Computed values

r²SCAN+U gives CaTiMo(PO4)3 (R3c) a magnetization M of 0.0 μ_B/atom. r²SCAN+rVV10 gives CsK2RuCl8 (#10) a magnetization M of 0.0 μ_B/atom. r²SCAN predicts that La3CoGaS7 (#173) has a magnetization M of 0.0 μ_B/atom. r²SCAN predicts that CeAuPb (#194) has a magnetization M of 0.0 μ_B/atom. r²SCAN gives MgMn4GaC2 (P-6m2) a magnetization M of 0.0 μ_B/atom. r²SCAN predicts that Ca2PaS4 (#55) has a magnetization M of 0.0 μ_B/atom. r²SCAN+rVV10 gives Y2Bi (#129) a magnetization M of 0.1 μ_B/atom. r²SCAN+U predicts that K3NiPd3O8 (C2/m) has a magnetization M of 0.0 μ_B/atom.